Simulation summary

Q: What does HSE06 (relaxed in HSE06) give for interstitial F in amorphous In-Ga-Zn oxide (In:Ga:Zn = 3:1:2) (at a site where it rests at charge -1 as a fluoride ion, with F bonded to Ga at 1.99 Å, In at 2.28 Å, Fermi level at the conduction band minimum, against ½F2) (remark: a learned potential made the glass; not checked against measurements; one site in one model)?
A: The E_form, charge state -1 is -2.87 eV.

Task: estimate the DFT (r2SCAN) result for interstitial O in amorphous In-Zn oxide (In:Zn = 1:5) (at a site where it rests at charge 0 as a peroxide ion, with O bonded to Zn at 1.96 Å, Zn at 2.01 Å, Zn at 2.17 Å, and O bonded to Zn at 2.05 Å, In at 2.20 Å, Fermi level at the conduction band minimum, against ½O2) (remark: a learned potential made the glass; not checked against measurements, and a related check on crystals missed; a single hole may be bound too weakly; one site in one model; a lower form of another sort isn't counted).
Answer: E_form, charge state -1 0.60 eV

Task: estimate the RPBE//rev-vdW-DF2 result for Hf(NH)Cl adsorbed on the Hf/N-terminated HfN(100) surface (remark: the same calculation in rev-vdW-DF2 missed its lab check).
Answer: formation energy relative to Hf(s), HCl(g), NH₃(g) and H₂(g) -2.48 eV

Task: estimate the DFT (r2SCAN) result for a substitutional nitrogen impurity (N_O) in an amorphous oxide of In and Zn in the atomic ratio 1:2 (O site with initial bond lengths O–Zn 1.92, 1.99, 2.06 Å and O–In 2.28 Å, Fermi level at the CBM, chemical potentials from ½N₂ and ½O₂) (remark: a learned potential made the glass; not checked against measurements, and a related check on crystals missed; a single hole may be bound too weakly; one site in one model).
Answer: E_form, charge state 0 4.20 eV

Q: What does HISS give for N on O's site in amorphous In-Zn oxide (In:Zn = 5:1) (at an O site originally bonded to Zn at 1.90 Å, In at 2.09 Å, In at 2.22 Å, Fermi level at the conduction band minimum, against ½N2 and ½O2) (remark: a learned potential made the glass; not checked against measurements, and a related check on crystals missed; a single hole may be bound too weakly; one site in one model)?
A: The E_form, charge state 0 is 4.61 eV.

Q: What does optB88-vdW//rev-vdW-DF2 give for CH adsorbed on Ru(0001) precovered with 9.8 CH per nm² (1.02 nm² cell) (remark: the same calculation in rev-vdW-DF2 missed its lab check on clean surfaces)?
A: The energy of formation from CH₄(g) and H₂(g) is 0.85 eV and the shift in adsorption energy vs. the clean surface (positive if weaker) is 0.37 eV.

Q: What does optB88-vdW//rev-vdW-DF2 give for surface-bound CH₃C(C)CH₂ on (001)-oriented, Mo/N-terminated beta-phase Mo₂N (remark: the same calculation in rev-vdW-DF2 missed its lab check)?
A: The energy of formation from CH₄(g) and H₂(g) is 2.69 eV.

Task: estimate the DD-PBE0 result for O_i in amorphous Ga₂O₃ (peroxide configuration when the defect charge is 0, one O coordinated to Ga at 1.93 and 1.96 Å, the other to Ga at 2.03 and 2.12 Å, Fermi energy at the conduction band edge, relative to ½O₂) (remark: a learned potential made the glass; not checked against measurements, and a related check on crystals missed; one site in one model).
Answer: E_form, charge state 0 1.27 eV and E_form, charge state -2 -3.34 eV

Q: What does optB88-vdW//rev-vdW-DF2 give for the cyclo[C(CH₂CH₃)(O)CHCHCHCH] surface species on rhodium (211) (remark: the same calculation in rev-vdW-DF2 missed its lab check)?
A: The formation energy relative to CH₄(g), H₂O(g) and H₂(g) is 5.46 eV.

Task: estimate the DD-PBE0 result for one added water molecule (whole or as two hydroxyls) in amorphous In-Ga-Zn oxide (In:Ga:Zn = 1:1:2) (at a site beside a void where it rests at charge 0 as two hydroxyls, with O bonded to Zn at 1.94 Å, Zn at 2.00 Å, In at 2.35 Å, and O bonded to Zn at 2.05 Å, In at 2.21 Å, Fermi level at the conduction band minimum, against water vapour) (remark: a learned potential made the glass; not checked against measurements, and a related check on crystals missed; without dispersion; one site in one model; includes a lasting rearrangement of the glass).
Answer: E_form, charge state 0 -1.48 eV

Q: What does r2SCAN+rVV10//rev-vdW-DF2 give for CH₂C(CH₂)NH₂/θ-CuAl₂(001) (Al-terminated) (remark: the same calculation in rev-vdW-DF2 missed its lab check)?
A: The formation energy relative to CH₄(g), NH₃(g) and H₂(g) is 2.50 eV.

Q: What does HISS give for the interstitial O₂ molecule in InGaZnO₄ (amorphous, low density, 4.75 g/cm³) (site beside a cavity, triplet O₂ when q = 0, no metal–O bond at either end, n-type limit with E_F at the CBM, vs. O₂ gas) (remark: a learned potential made the glass; not checked against measurements, and a related check on crystals missed; without dispersion; one site in one model)?
A: The E_form, charge state 0 is -0.02 eV and the E_form, charge state -1 is -0.82 eV.

Q: What does HSE06 (relaxed in HSE06) give for amorphous indium gallium zinc oxide (In:Ga:Zn = 1:4:1 in atomic ratio) with interstitial chlorine (at a site where it rests at charge -1 as a chloride ion, with Cl bonded to In at 2.53 Å, In at 2.56 Å, Ga at 2.66 Å, Fermi level at the conduction band minimum, against ½Cl2) (remark: a learned potential made the glass; not checked against measurements; one site in one model)?
A: The E_form, charge state -1 is -0.77 eV.

Q: What does DFT (r2SCAN) give for chlorine incorporated in place of oxygen in an amorphous oxide of In, Ga and Zn in the atomic ratio 3:2:1 (O site with Ga–O = 1.84 Å and In–O = 2.08, 2.11 Å before defect formation, E_F = E_CBM, chemical potentials from ½Cl₂ and ½O₂) (remark: a learned potential made the glass; not checked against measurements; one site in one model; the ion has left its site, so it's more like an interstitial near a neutral vacancy; in a larger cell the conduction band may take its electrons)?
A: The E_form, charge state -1 is 4.16 eV.

Q: What does hybrid DFT (HSE06) give for missing O atom near the interface of an Al₂O₃ film on GaN(0001) (a-Al₂O₃/GaN(0001̄) N-face, interface 2, 1.7 Å into the a-Al₂O₃, site bonded to 3 Al, E_F = E_VBM(GaN), O₂ molecule reference) (remark: one site in one model; the defect moves or rebonds away from this site; not checked against measurements)?
A: The E_form(q = 0) is 6.13 eV.

Task: estimate the optB88-vdW//rev-vdW-DF2 result for CH₃CH₂C(O)CCHCHCH on Co(0001) (remark: the same calculation in rev-vdW-DF2 missed its lab check).
Answer: formation energy relative to CH₄(g), H₂O(g) and H₂(g) 6.28 eV